Compound & Symmetry & Functional & Volume [Å³/atom] \\
\hline
rhombohedral SnSi3C & R3m, no. 160 & GGA-PBEsol & 18.3 \\